DFT results

Crystal, Space group, Theory, Remark, Bulk modulus divided by modulus of rigidity, Longitudinal wave velocity [km/s], Transverse elastic wave velocity vt [km/s], Debye velocity [km/s], θD [K], Minimal lattice thermal conductivity (k_min) [W m-1 K-1]
Y3Rh7Cu2, R-3m, r2SCAN meta-GGA, "metallic, and in good metals electrons carry most of the heat", 2.95, 5.15, 2.49, 2.80, 326, 0.86
Zn₂VO₄, Imma, r2SCAN+U, -, 2.90, 6.93, 3.37, 3.78, 513, 1.6
rhombohedral Y₂Fe₁₇N₃, R3̄m, r2SCAN meta-GGA, "metallic, and in good metals electrons carry most of the heat", 1.76, 6.20, 3.53, 3.92, 503, 1.4
Sr₂AlTaO₆, P4/mmm, r2SCAN meta-GGA, -, 1.50, 7.29, 4.33, 4.79, 623, 1.7